First-principles data

compound; case; functional; remark; enthalpy at 298 K relative to the separated reactants [kJ/mol]
WF6···N2H4 precursor complex on the gas-phase protolysis pathway to W(NH2NH)F5 + HF; spin multiplicity 1; ωB97M-V//ωB97X-D3(BJ); not checked against measurements; -60.0